crystal; space group; method; result
CdSeF6; R-3; r2SCAN shifted to the HSE06 gap; "refractive index extrapolated to infinite wavelength 1.71; ε_∞ 2.93; refractive index n (λ = 589 nm) 1.75; birefringence in the long-wavelength limit 0.016; birefringence at 589 nm 0.017; Abbe number 27"
Sr2AgPbCl8; P-1; r2SCAN+rVV10 shifted to the HSE06 gap; "refractive index extrapolated to infinite wavelength 1.98; ε_∞ 3.91; refractive index n (λ = 589 nm) 2.20; birefringence in the long-wavelength limit 0.238; birefringence at 589 nm 0.631; direct absorption onset at α = 1 μm⁻¹ 1.59 eV"